DFT results

## K2NaIrH6 [Fm-3m], +0.8% biaxial strain in the (110) plane
PET-MAD-S 1.6 (machine-learned potential) results
V/N: 13.2 A^3/atom

## orthorhombic Al₃InP₄ [Pmm2]
B1WC results
V/N: 21.3 A^3/atom